DFT results

formula & space group & system & theory & result \\
\hline
wurtzite GaP & P63mc & -1.2% uniaxial strain along [11-20] & rVV10 & E$_{strained}$ − E$_{unstrained}$ 1.293 meV per atom; applied uniaxial stress (σ > 0 for tension) -1.623 GPa \\
Hf3ZrO8 & P-4m2 & on the lattice of Hf3TiO8 & PBEsol & electron band mass 0.93 m_0 \\